[r2SCAN meta-GGA] non-crystalline InGaZnO4, In atom (bonded to 5 O; 3.92 Å from the defect) at interstitial H (charge -1; as a hydroxyl; nearest metals Ga at 2.5 Å, Ga at 2.7 Å, In at 2.7 Å, Zn at 2.7 Å and Ga at 2.8 Å) (remark: such values missed their lab check, which had only other elements; a learned potential made the glass; it may ionize in a larger cell; metals trap two of the electrons, and in HSE06 such forms are almost never as stable as charge +1; includes a lasting rearrangement of the glass; the sign means little, as η is near 1): quadrupole coupling C_Q of ¹¹⁵In = -55 MHz, field-gradient asymmetry η = 0.98
[r²SCAN with semicore states] a-InGaZnO (In:Ga:Zn = 4:1:1), In atom (bonded to 5 O at 2.03 to 2.18 Å), defect-free, quenched sample 4 (remark: such values missed their lab check, which had only other elements; a learned potential made the glass): quadrupole coupling C_Q of ¹¹⁵In = 206 MHz
[LAK on r²SCAN geometries] a-InGaZnO (In:Ga:Zn = 5:1:6), In atom (bonded to 6 O; 3.77 Å from the defect) at interstitial H (charge -1; as H on metal; nearest metals Zn at 1.7 Å, Zn at 1.8 Å, In at 2.6 Å, In at 2.9 Å and Ga at 3.0 Å) (remark: such values missed their lab check, which had only other elements; a learned potential made the glass; usually not the lowest form at this charge): quadrupole coupling C_Q of ¹¹⁵In = -402 MHz
[LAK on r²SCAN geometries] amorphous In-Ga-Zn oxide (In:Ga:Zn = 2:1:1), In atom (bonded to 5 O; to 6 O without the defect; 2.24 Å from the defect) at an O vacancy (charge 0; the missing O was bonded to 2 In and 1 Ga; nearest metals Ga at 1.6 Å, In at 1.7 Å, In at 2.2 Å, Zn at 3.8 Å and In at 3.9 Å) (remark: such values missed their lab check, which had only other elements; a learned potential made the glass): quadrupole coupling C_Q of ¹¹⁵In = 204 MHz
[r2SCAN meta-GGA] a-InGaZnO (In:Ga:Zn = 10:1:1), In atom (bonded to 6 O; 3.31 Å from the defect) at an O vacancy holding one H (charge -1; as H on metal; the missing O was bonded to 3 In; nearest metals In at 2.1 Å, In at 2.2 Å, In at 2.4 Å, Ga at 2.9 Å and In at 3.5 Å) (remark: such values missed their lab check, which had only other elements; a learned potential made the glass; it may ionize in a larger cell; metals trap two of the electrons, and in HSE06 such forms are almost never as stable as charge +1; includes a lasting rearrangement of the glass): quadrupole coupling C_Q of ¹¹⁵In = -76 MHz, field-gradient asymmetry η = 0.12
[r2SCAN meta-GGA] amorphous InZnO_x (In/Zn = 5/1), In atom (with a share of the trapped electrons; neighbours O at 2.15, 2.17, 2.24, 2.24 and 2.62 Å; nearest metal In at 2.76 Å; 2.96 Å from the defect) at interstitial H (charge -1; as a hydroxyl; nearest metals In at 2.5 Å, In at 2.6 Å, In at 2.6 Å, In at 2.7 Å and In at 3.0 Å) (remark: such values missed their lab check, which had only other elements; a learned potential made the glass; it may ionize in a larger cell; metals trap two of the electrons, and in HSE06 such forms are almost never as stable as charge +1; includes a lasting rearrangement of the glass): quadrupole coupling C_Q of ¹¹⁵In = 273 MHz, field-gradient asymmetry η = 0.49
[r2SCAN meta-GGA] a-InGaZnO (In:Ga:Zn = 2:3:1), In atom (bonded to 6 O; 3.58 Å from the defect) at interstitial H (charge -1; as H on metal; nearest metals In at 1.8 Å, In at 2.1 Å, Ga at 2.9 Å, In at 3.0 Å and Ga at 3.4 Å) (remark: such values missed their lab check, which had only other elements; a learned potential made the glass; usually not the lowest form at this charge): quadrupole coupling C_Q of ¹¹⁵In = -282 MHz, field-gradient asymmetry η = 0.40
[r²SCAN with semicore states] non-crystalline In2O3, In atom (bonded to 5 O at 2.07 to 2.34 Å), defect-free, quenched sample 1 (remark: such values missed their lab check, which had only other elements; a learned potential made the glass): quadrupole coupling C_Q of ¹¹⁵In = -167 MHz